Calculated properties

- tetragonal BaMnBiF (101) in P4/nmm, No. 129, outermost layer Ba, subsurface MnF: r2SCAN+rVV10 surface energy 0.7 J/m2
- tetragonal Ga3AlP4 (102) in I-42m, No. 121, outermost layer Ga3AlP4, subsurface Ga3AlP4: r2SCAN meta-GGA surface energy 0.9 J/m2